DFT results

crystal, symmetry, functional, bulk modulus B [GPa]
HfZrTiN3, #156, SevenNet-0 (machine-learned potential), 270
CdHg3S2Te2, Cmm2, Stillinger-Weber (force field), 50
Pb4TiRuTa2O12, I4/mmm, MACE-MPA-0 (machine-learned potential), 169
ordered AlTe0.5Se0.5, #160, PBE+D3(BJ), 28